Calculated properties

Task: estimate the PBEsol+D3(BJ) result for Al3GaZn2O8 (Cm, no. 8) (under biaxial strain of +0.75% in the (001) plane) (remark: doubtful).
Answer: hole mass (harmonic mean over directions) 1.506 m_e

Q: What does DFT-r2SCAN give for aluminum chloride (C2/m, no. 12) (at a pressure of 1 GPa)?
A: The hole mass (harmonic mean over directions) is 1.438 m_e.

Q: What does DFT-r2SCAN give for ZnN4H8Br2 (C2/m, no. 12) (under biaxial strain of +2% in the (001) plane) (remark: doubtful)?
A: The hole mass (harmonic mean over directions) is 1.420 m_e.

Q: What does DFT (LDA) give for GaInS2 (P-6m2, no. 187)?
A: The hole mass (harmonic mean over directions) is 0.288 m_e.